Si<sub>2</sub>H<sub>6</sub> on CH<sub>2</sub>CHCH<sub>2</sub>-covered, Si-terminated NiSi<sub>2</sub>(111) (CH<sub>2</sub>CHCH<sub>2</sub> coverage 5.2 nm⁻²), cell cross-section 1.15 nm^2 by rev-vdW-DF2 (remark: this method missed its lab check on clean surfaces; the surface itself rearranges; the layer rearranges into a lower form than its reference; the search may have missed a lower arrangement of the layer) => adsorption energy (negative values indicate binding) -0.44 eV, adsorption energy difference from the bare surface (positive if weaker) -0.08 eV
ZrCp(NMe2)3 adsorbed on GaN(0001), with NH2 on three in four of the top Ga atoms and NH3 on the rest, molecular adsorption, coverage 0.95 nm⁻² by rev-vdW-DF2//r²SCAN+rVV10 (remark: not checked against measurements; the slab has an unscreened polarization field) => E<sub>ads</sub> (negative for stable adsorption) -0.65 eV
Zn(C2H5)2 adsorbed on Ru(0001) precovered with 1.3 hfac per nm², 1.59 nm² cell, hfac: hexafluoroacetylacetonate by r²SCAN+rVV10//rev-vdW-DF2 (remark: the same calculation in rev-vdW-DF2 missed its lab check on clean surfaces; an adsorbed state may be short-lived; it may split as it lands) => adsorption energy (negative values indicate binding) -0.65 eV
Rh(hfac)(CO)2 adsorbed on Rh(211) precovered with 5.6 O per nm², 1.78 nm² cell, hfac: hexafluoroacetylacetonate by optB88-vdW//rev-vdW-DF2 (remark: the same calculation in rev-vdW-DF2 missed its lab check on clean surfaces) => adsorption energy (negative values indicate binding) -2.19 eV
atomic I on Cl-precovered Ir(111) (7.8 Cl/nm²), cell cross-section 1.03 nm^2 by rev-vdW-DF2 (remark: this method missed its lab check on clean surfaces; the layer rearranges into a higher form than its reference, and a lower one may exist; the search may have missed a lower arrangement of the layer) => adsorption energy (negative values indicate binding) -2.12 eV, adsorption energy difference from the bare surface (positive if weaker) 1.01 eV
CF2 adsorbed on fluorinated bixbyite Y2O3(111), with 9.3 F per nm², coverage 0.52 per nm², intact by RPBE-D3//r²SCAN+rVV10 (remark: not checked against measurements; one of several forms of this termination; at best metastable, as a reacted form is lower in r2SCAN+rVV10) => E<sub>ads</sub> (negative for stable adsorption) -1.13 eV
H<sub>2</sub>O(ads) on (Al,Rh)-terminated RhAl(110) with Al(CH<sub>3</sub>)(ads) already present at 6.9 nm⁻², cell cross-section 1.01 nm^2 by RPBE//rev-vdW-DF2 (remark: the same calculation in rev-vdW-DF2 missed its lab check on clean surfaces) => adsorption energy (negative values indicate binding) 0.00 eV
SiF<sub>4</sub> adsorbate on the (110) face of fluorinated rutile SnO<sub>2</sub>, 4.7 terminal F/nm² and 4.7 bridging F/nm², molecular adsorption, coverage 0.78 nm⁻² by r²SCAN+rVV10 (remark: not checked against measurements; depends on the slab's thickness) => E<sub>ads</sub> (negative for stable adsorption) -0.40 eV
CF<sub>2</sub> on unterminated 4H-SiC(11-20), molecular adsorption, coverage 0.93 nm⁻² by ωB97M-V//r²SCAN+rVV10 (remark: the same calculation in r2SCAN+rVV10 missed its lab check; at best metastable, as a reacted form is lower in r2SCAN+rVV10) => E<sub>ads</sub> (negative for stable adsorption) -2.90 eV
GeH<sub>4</sub> adsorbed on bare hexagonal La<sub>2</sub>O<sub>3</sub>(0001), molecular adsorption, coverage 0.83 nm⁻² by rev-vdW-DF2//r²SCAN+rVV10 (remark: not checked against measurements) => E<sub>ads</sub> (negative for stable adsorption) -0.24 eV
CF2 adsorbed on α-cristobalite SiO2(101) with 4.9 Cl per nm², coverage 0.61 per nm², intact by rev-vdW-DF2//r²SCAN+rVV10 (remark: not checked against measurements; at best metastable, as a reacted form is lower in r2SCAN+rVV10) => E<sub>ads</sub> (negative for stable adsorption) -0.17 eV
acetic acid adsorbed on Si(100)-(2×1), with one Br on each dimer atom, molecular adsorption, coverage 0.85 nm⁻² by r²SCAN+rVV10 (remark: not checked against measurements) => E<sub>ads</sub> (negative for stable adsorption) -0.32 eV
MgCp2 adsorbed on hydroxylated bixbyite In2O3(111), with 3.4 bridging OH per nm², coverage 0.56 per nm², intact by r²SCAN+rVV10 (remark: not checked against measurements; partly dissociated, with a bond stretched by over 18%; a bond of the surface opens) => E<sub>ads</sub> (negative for stable adsorption) -1.47 eV
ScI3 adsorbed on Al/Sc-terminated Al3Sc(111) precovered with 5.2 C2H5 per nm², 1.16 nm² cell by RPBE//rev-vdW-DF2 (remark: the same calculation in rev-vdW-DF2 missed its lab check on clean surfaces) => adsorption energy (negative values indicate binding) -0.23 eV
CH<sub>4</sub> adsorbate on c(2×2) Cl/Cu(100), 0.5 ML Cl at fourfold hollows, molecular adsorption, coverage 0.99 nm⁻² by rev-vdW-DF2 (remark: not checked against measurements) => E<sub>ads</sub> (negative for stable adsorption) -0.12 eV
cyclo[CH(SiI3)CHCHCHCH] adsorbed on Co/Si-terminated CoSi2(110) by optB88-vdW//rev-vdW-DF2 (remark: the same calculation in rev-vdW-DF2 missed its lab check) => adsorption energy (negative values indicate binding) -1.72 eV, formation energy w.r.t. HI(g) + SiH<sub>4</sub>(g) + CH<sub>4</sub>(g) + H<sub>2</sub>(g) 2.00 eV
Ru(EtCp)2 adsorbed on bare β-Si3N4(0001), coverage 0.67 per nm², intact by RPBE-D3//r²SCAN+rVV10 (remark: not checked against measurements; partly dissociated, with a bond stretched by over 18%; the surface is metastable, as it has a lower form) => E<sub>ads</sub> (negative for stable adsorption) -3.26 eV
MoO<sub>2</sub>Cl<sub>2</sub> adsorbed on (112)-oriented, Si-terminated tetragonal MoSi<sub>2</sub> after prior adsorption of 7.3 H atoms/nm², cell cross-section 1.24 nm^2 by RPBE//rev-vdW-DF2 (remark: the same calculation in rev-vdW-DF2 missed its lab check on clean surfaces; the surface itself rearranges; the layer rearranges into a higher form than its reference, and a lower one may exist; an adsorbed state may be short-lived; it may split as it lands) => adsorption energy (negative values indicate binding) -0.98 eV, adsorption energy difference from the bare surface (positive if weaker) 0.41 eV
SiH<sub>3</sub>Cl on Si-terminated TaSi<sub>2</sub>(10-12) with 6.5 I atoms per nm² preadsorbed, cell cross-section 1.53 nm^2 by r²SCAN+rVV10//rev-vdW-DF2 (remark: the same calculation in rev-vdW-DF2 missed its lab check on clean surfaces; the surface itself rearranges; an adsorbed state may be short-lived) => adsorption energy (negative values indicate binding) -0.27 eV
SiH<sub>3</sub>N(CH<sub>3</sub>)<sub>2</sub>/IrSi(011) (b < a < c setting, Si-terminated) with 7.6 Cl/nm² preadsorbed, cell cross-section 1.57 nm^2 by r²SCAN+rVV10//rev-vdW-DF2 (remark: the same calculation in rev-vdW-DF2 missed its lab check on clean surfaces; it may split as it lands) => adsorption energy (negative values indicate binding) -0.42 eV
N2H4 adsorbed on Mo(110) precovered with 1.1 PhMe per nm², 1.75 nm² cell by optB88-vdW//rev-vdW-DF2 (remark: the same calculation in rev-vdW-DF2 missed its lab check on clean surfaces) => adsorption energy (negative values indicate binding) -1.52 eV
Hf/N-terminated HfN(100) with adsorbed HfF<sub>4</sub> by rev-vdW-DF2 (remark: this method missed its lab check) => adsorption energy (negative values indicate binding) -3.23 eV, formation energy relative to Hf(s), HF(g) and H<sub>2</sub>(g) -9.63 eV
SiF<sub>2</sub>(CH<sub>3</sub>)<sub>2</sub>/Pt(111) by optB88-vdW//rev-vdW-DF2 (remark: the same calculation in rev-vdW-DF2 missed its lab check) => adsorption energy (negative values indicate binding) -0.51 eV, formation energy w.r.t. CH<sub>4</sub>(g) + SiH<sub>4</sub>(g) + HF(g) + H<sub>2</sub>(g) -2.95 eV
AlCl3 adsorbed on Al-terminated θ-CuAl2(001) precovered with 3.8 (Cp) per nm², cell cross-section 1.83 nm^2 by optB88-vdW//rev-vdW-DF2 (remark: the same calculation in rev-vdW-DF2 missed its lab check on clean surfaces; the surface itself rearranges; the search may have missed a lower arrangement of the layer) => adsorption energy (negative values indicate binding) -1.40 eV
AlCpI2 adsorbed on Al-terminated Ni2Al3(10-11) by optB88-vdW//rev-vdW-DF2 (remark: the same calculation in rev-vdW-DF2 missed its lab check; an adsorbate's ring lies on the surface, and has nearly left its metal; some starts fell apart, so it may be short-lived) => adsorption energy (negative values indicate binding) -2.91 eV, formation energy ΔE<sub>f</sub> with respect to solid aluminum and gaseous CH<sub>4</sub>, HI and H<sub>2</sub> 0.77 eV
SiH3Cl adsorbed on Ni/Si-terminated NiSi(111) precovered with 7.8 Ni per nm², 1.16 nm² cell by r²SCAN+rVV10//rev-vdW-DF2 (remark: the same calculation in rev-vdW-DF2 missed its lab check on clean surfaces; an adsorbed state may be short-lived; it may split as it lands) => adsorption energy (negative values indicate binding) -1.91 eV
SiMe3(NMe2) adsorbed on bare zinc-blende ZnS(110), coverage 0.82 per nm², intact by ωB97M-V//r²SCAN+rVV10 (remark: the same calculation in r2SCAN+rVV10 missed its lab check) => E<sub>ads</sub> (negative for stable adsorption) -1.20 eV
AlCl3(ads) on RuAl(110) with Al/Ru termination by optB88-vdW//rev-vdW-DF2 (remark: the same calculation in rev-vdW-DF2 missed its lab check) => adsorption energy (negative values indicate binding) -2.28 eV, formation energy relative to Al(s), HCl(g) and H<sub>2</sub>(g) -5.56 eV
Ti(OiPr)4 adsorbed on hydroxylated wurtzite ZnO(0001), with 5.6 bridging OH per nm², molecular adsorption, coverage 0.69 nm⁻² by ωB97M-V//r²SCAN+rVV10 (remark: not checked against measurements; partly dissociated, with a bond stretched by over 18%; the slab has an unscreened polarization field; a bond of the surface opens) => E<sub>ads</sub> (negative for stable adsorption) -2.68 eV
AlMe2(OiPr) adsorbed on bare TiN(111), ending in Ti, molecular adsorption, coverage 1.08 nm⁻² by vdW-DF2 (remark: the same calculation in r2SCAN+rVV10 missed its lab check; the program warned about an electronic state; may include a change of the slab's magnetic state; counts from the monomer, though the vapour can be largely dimers; at best metastable, as a reacted form is lower in r2SCAN+rVV10) => E<sub>ads</sub> (negative for stable adsorption) -1.36 eV
HBr adsorbed on GaAs(100)-(2×2), ending in As dimers with one H each, coverage 0.78 per nm², intact by RPBE-D3//r²SCAN+rVV10 (remark: not checked against measurements) => E<sub>ads</sub> (negative for stable adsorption) -0.36 eV
SiMe2Cl2 adsorbed on bare monoclinic ZrO2(-111), molecular adsorption, coverage 0.75 nm⁻² by rev-vdW-DF2//r²SCAN+rVV10 (remark: not checked against measurements; at best metastable, as a reacted form is lower in r2SCAN+rVV10) => E<sub>ads</sub> (negative for stable adsorption) -0.68 eV